With r²SCAN+rVV10, we obtain for the As_2O≡Ga• defect near the interface of Al$_{2}$O$_{3}$ on cation-ended In$_{0.5}$Ga$_{0.5}$As(001) (0.5 Å into the In0.5Ga0.5As from interface 2, the lower cation-terminated (001) face of In0.5Ga0.5As against Al2O3, total charge 0, reaction: among the atoms of Ga-H + H′2, a step that breaks In-H and H-H and forms Ga-H, In-O and H-H) (remark: one path at one site in one model; a more direct path may be much lower; not checked against measurements) a transition-state energy relative to the isolated neutral passivated site and gas-phase H$_{2}$ of 0.79 eV.